B2GP-PLYP-D3(BJ)//ωB97X-D3(BJ) gives the gas-phase dissociative electron attachment e⁻ + Et2S → CH3CH2SCH2CH2 + H⁻ (parent molecule: diethyl sulfide) (remark: not checked against measurements) a thermochemical threshold Eth(0 K) of 3.65 eV.
ωB97M-V//ωB97X-D3(BJ) predicts that the gas-phase dissociative ionization e⁻ + Ge(allyl)Me3 → GeMe3⁺ + allyl + 2 e⁻ (remark: not checked against measurements) has a thermochemical threshold Eth(0 K) of 9.02 eV.
B2GP-PLYP-D3(BJ)//ωB97X-D3(BJ) predicts that fragmentation of a free LaO molecule into La⁺ + O⁻ by inelastic electron scattering (remark: not checked against measurements; an atom's spin-orbit lowering may be too small) has a thermochemical threshold Eth(0 K) of 12.06 eV.
PBE0-D3(BJ)//ωB97X-D3(BJ) predicts that the gas-phase dissociative electron attachment e⁻ + AlMe2(SiH3) → AlMe(SiH3)⁻ + CH3 (remark: not checked against measurements) has a thermochemical threshold Eth(0 K) of 2.05 eV.
CCSD(T)//ωB97X-D3(BJ) gives the reaction RhO(OH)2(g) + e⁻ → RhO(OH)(g) + OH⁺(g) + 2e⁻ (remark: not checked against measurements; some of this molecule's thresholds have a large triples correction) a thermochemical threshold Eth(0 K) of 16.05 eV.
B2GP-PLYP-D3(BJ)//ωB97X-D3(BJ) gives the gas-phase dissociative electron attachment e⁻ + FeCl(CO)3 → FeCl(CO)2⁻ + CO (remark: not checked against measurements; the double hybrid and the other functionals disagree; a ground state's spin is unsure) a thermochemical threshold Eth(0 K) of -0.47 eV.
r2SCAN-D4//ωB97X-D3(BJ) gives the gas-phase dissociative electron attachment e⁻ + CoCl2(tmeda) → CoCl(tmeda) + Cl⁻ (tmeda: tetramethylethylenediamine) (remark: not checked against measurements) a thermochemical threshold Eth(0 K) of 0.66 eV.
PBE0-D3(BJ)//ωB97X-D3(BJ) predicts that the gas-phase ion-pair formation e⁻ + Nb(NEt2)2 → Nb(NEt2)⁻ + NEt2⁺ (rearranged) + e⁻ (remark: not checked against measurements) has a thermochemical threshold Eth(0 K) of 8.36 eV.
r2SCAN-D4//ωB97X-D3(BJ) predicts that the gas-phase ion-pair formation e⁻ + AuBr → Au⁺ + Br⁻ + e⁻ (remark: not checked against measurements) has a thermochemical threshold Eth(0 K) of 9.01 eV.
ωB97M-V//ωB97X-D3(BJ) predicts that the gas-phase dissociative electron attachment e⁻ + W(CO)5(NCMe) → W(CO)5⁻ + MeCN (NCMe: acetonitrile) (remark: not checked against measurements) has a thermochemical threshold Eth(0 K) of -0.62 eV.
PBE0-D3(BJ)//ωB97X-D3(BJ) predicts that the gas-phase ion-pair formation e⁻ + GaMe2(GeH3) → GaMe2⁺ + GeH3⁻ + e⁻ (remark: not checked against measurements) has a thermochemical threshold Eth(0 K) of 7.18 eV.
r2SCAN-D4//ωB97X-D3(BJ) predicts that the electron-attachment-induced fragmentation of vapor-phase HfI2 into HfI⁻ and neutral I (remark: not checked against measurements; includes a large, rough spin-orbit shift) has a thermochemical threshold Eth(0 K) of 2.95 eV.
PBE0-D3(BJ)//ωB97X-D3(BJ) predicts that the gas-phase ion-pair formation e⁻ + CF3CH=CHCF3 → CF3CHCHCF2⁺ + F⁻ + e⁻ (parent molecule: (E)-1,1,1,4,4,4-hexafluoro-2-butene) (remark: not checked against measurements) has a thermochemical threshold Eth(0 K) of 9.66 eV.
PBE0-D3(BJ)//ωB97X-D3(BJ) predicts that the gas-phase dissociative ionization e⁻ + Zr(NH2)(NMe2)2 → Zr(NMe2)2⁺ + NH2 + 2 e⁻ (remark: not checked against measurements) has a thermochemical threshold Eth(0 K) of 9.79 eV.
B2GP-PLYP-D3(BJ)//ωB97X-D3(BJ) predicts that the gas-phase dissociative electron attachment e⁻ + AlH2(NEtMe) → AlH(NEtMe) + H⁻ (remark: not checked against measurements) has a thermochemical threshold Eth(0 K) of 3.07 eV.
B2GP-PLYP-D3(BJ)//ωB97X-D3(BJ) predicts that the gas-phase dissociative electron attachment e⁻ + MeOH → OCH3⁻ + H (parent molecule: methanol) (remark: not checked against measurements) has a thermochemical threshold Eth(0 K) of 2.83 eV.